First-principles data

- low-density amorphous InGaZnO4 (4.75 g/cm³), O atom (neighbours Ga at 1.79 Å (which has 3 O), Zn at 1.92 Å (4 O), In at 2.15 Å (5 O); 2.66 Å from the defect) at an O vacancy (charge +1; the missing O was bonded to 1 In and 2 Ga; nearest metals Ga at 1.9 Å, In at 2.2 Å, Ga at 2.6 Å, Zn at 3.2 Å and Zn at 3.3 Å): LAK on r2SCAN geometries (remark: not checked against measurements; a learned potential made the glass; this form is never the stable one in HSE06) contact hyperfine parameter for O-17 -58.7 MHz, principal ¹⁷O HFCC (smallest in magnitude) -47.0 MHz, intermediate-magnitude principal component of the oxygen-17 hyperfine interaction -47.2 MHz, principal ¹⁷O hyperfine coupling constant of largest magnitude -81.9 MHz